Calculated properties

Compound & Case & Theory & Net spin on all the Hf atoms [electrons] & Net spin on all the O atoms [electrons] & Net spin on all the Ru atoms [electrons] \\
\hline
monoclinic hafnium dioxide & ruthenium substitutional on hafnium, defect charge +1, electron spin 3/2, point symmetry ~C1 & DD-PBE0 on HSE06 geometries & 0.03 & 0.83 & 2.14 \\